[DFT-r2SCAN] hexagonal Ti2NBr in No. 187, F_N, at a (0001) biaxial strain of -1% (ordered structure's axes), site fraction 1/9: density of states within about 0.4 eV of the Fermi energy = 0.535 states/eV per atom
[DFT-r2SCAN] rhombohedral AuInO2 (10-10) in No. 166, 4.8-Å-thick slab: surface energy per unit area = 1.55 J/m^2
[DFT-r2SCAN] Ti2Ni2Cu2Al9 in P3m1, Co substituting for Ni (next to 8 Al and 3 Ti), 16.7% Co: density of states within about 0.4 eV of the Fermi energy = 0.437 states/eV per atom
[DFT-r2SCAN] rhombohedral In2PSb (11-20) in No. 160, 6.6-Å-thick slab: ionization potential = 5.04 eV